amorphous Sb15In5Se80
functional: r²SCAN+rVV10
remark: a learned potential made the glass
density: 4.770 g/cm³
modulus of elasticity: 16.4 GPa
mean bond length ⟨d⟩: 2.546 angstrom
formation energy: -0.0738 eV per atom

amorphous 89.5ZrO2-10.5Sc2O3 (mol%)
functional: r²SCAN+rVV10
remark: a learned potential made the glass
density: 5.278 g/cm³
modulus of elasticity: 143 GPa
average cation coordination number: 6.47
mean bond length ⟨d⟩: 2.130 angstrom
formation energy: -3.69 eV per atom

amorphous As23Se77
functional: r²SCAN with HSE06's shift
remark: a learned potential made the glass; this method failed a lab check: Tauc gap, between like materials
calculated Tauc-plot optical bandgap: 1.61 eV

amorphous In54Zn34Si6Sn6 oxide
functional: r²SCAN with HSE06's shift
remark: a learned potential made the glass
real part of the refractive index at 633 nm: 2.068

amorphous 43.9In2O3·56.1ZnO
functional: r²SCAN with HSE06's shift
remark: a learned potential made the glass
real part of the refractive index at 633 nm: 2.176

amorphous Ge15Te55S30
functional: r²SCAN with HSE06's shift
remark: a learned potential made the glass; this method failed a lab check: Tauc gap, between like materials
calculated Tauc-plot optical bandgap: 0.802 eV

amorphous Al0.55Si0.36La0.09O1.243N0.292
functional: a learned potential
density: 3.215 g/cm³
atomic number density: 79.90 atoms/nm³
average cation coordination number: 4.462

amorphous 53HfO2·47ZrO2
functional: r2SCAN
remark: a learned potential made the glass
total dielectric constant (electronic + ionic): 21.9

amorphous 60.8Al2O3-33.3HfO2-5.8Y2O3 (mol%)
functional: r2SCAN
remark: a learned potential made the glass
total dielectric constant (electronic + ionic): 12.2

amorphous As37Sb23S40
functional: r²SCAN+rVV10
remark: a learned potential made the glass
density: 4.213 g/cm³
modulus of elasticity: 20.2 GPa
average coordination number: 2.63
mean bond length ⟨d⟩: 2.481 angstrom
formation energy: -0.0520 eV per atom

amorphous Ta56B24Al20
functional: r2SCAN
remark: a learned potential made the glass
density: 12.24 g/cm³
average coordination number: 11.6
mean bond length ⟨d⟩: 2.748 angstrom
formation energy: -0.186 eV per atom

amorphous Sb35Ge26Se39
functional: r²SCAN+rVV10
remark: a learned potential made the glass
density: 5.273 g/cm³
modulus of elasticity: 28.2 GPa
average coordination number: 2.93
mean bond length ⟨d⟩: 2.614 angstrom
formation energy: -0.0610 eV per atom